Computed values

ωB97X-D3(BJ) run on product complex of the gas-phase oxygen transfer Rh(MeCp) + N2O → RhO(MeCp) + N2, on the triplet surface finished: entropy with respect to the infinitely separated reactants (298 K, 1 bar) = -142.0 J/(mol K), additional inter-reactant Rh–N bond distance = 2.05 Å, Rh–N Mayer BO (additional inter-reactant bond) = 0.41, Hirshfeld charge of the first reactant fragment = 0.29 e, fragment spin population of reactant 1 = 1.01
ωB97X-D3(BJ) run on reactant complex (RC) of the protolysis Sn(CH₃O)₃(CH₃)(g) + CH₃OH(g) → Sn(CH₃O)₄(g) + CH₄(g), 2S+1 = 1 finished: entropy with respect to the infinitely separated reactants (298 K, 1 bar) = -154.2 J/(mol K), Hirshfeld charge of the first reactant fragment = -0.12 e
ωB97X-D3(BJ) run on reactant complex of the gas-phase reaction MoH2Cp2 + SiH(OSiH3)3 → MoH(Si(OSiH3)3)Cp2 + H2, singlet; second reactant: a molecular model of a hydride; surface modeled: silica finished: entropy with respect to the infinitely separated reactants (298 K, 1 bar) = -170.5 J/(mol K), Hirshfeld charge of the first reactant fragment = 0.08 e
ωB97X-D3(BJ) run on an intermediate of the gas-phase ligand exchange MoO2I2 + BCl3 → MoO2ClI + BCl2I, singlet, with both the old and the new bonds finished: entropy with respect to the infinitely separated reactants (298 K, 1 bar) = -159.2 J/(mol K), Hirshfeld charge of the first reactant fragment = 0.17 e
ωB97X-D3(BJ) run on the product complex of the gas-phase protolysis Al(CH3CH(CH3)O)(CH3)2 + HBr → Al(CH3)2Br + CH3CH(CH3)OH, singlet finished: entropy with respect to the infinitely separated reactants (298 K, 1 bar) = -156.1 J/(mol K), Hirshfeld charge of the first reactant fragment = 0.08 e
ωB97X-D3(BJ) run on intermediate of the gas-phase protolysis ScCp3 + N2H4 → Sc(NH2NH)Cp2 + CpH, multiplicity = 1, with the newly formed Sc-N bond, the pre-existing H-N bond and no other reacting bond finished: entropy with respect to the infinitely separated reactants (298 K, 1 bar) = -149.4 J/(mol K), C–H bond length for the shorter additional bond between the two reactants = 2.07 Å, MBO(C–H) for the shorter additional inter-reactant bond = 0.12, C···H separation in the longer of the additional bonds joining the reactants = 2.09 Å, C-H Mayer bond index for the longer of the additional bonds between the reactant fragments = 0.16, Hirshfeld charge of the first reactant fragment = -0.27 e
ωB97X-D3(BJ) run on product complex of the gas-phase ligand exchange Zn(C2H5)2 + Al(N(CH3)2)3 → Zn(N(CH3)2)(C2H5) + Al(N(CH3)2)2(C2H5), 2S+1 = 1 finished: entropy with respect to the infinitely separated reactants (298 K, 1 bar) = -191.4 J/(mol K), additional inter-reactant Zn–N bond distance = 2.06 Å, Zn–N Mayer BO (additional inter-reactant bond) = 0.48, Hirshfeld charge of the first reactant fragment = 0.02 e
ωB97X-D3(BJ) run on the reactant complex of the gas-phase protolysis Ta(OH)Cl4 + H2O → Ta(OH)2Cl3 + HCl, singlet finished: entropy with respect to the infinitely separated reactants (298 K, 1 bar) = -134.2 J/(mol K), Hirshfeld charge of the first reactant fragment = -0.23 e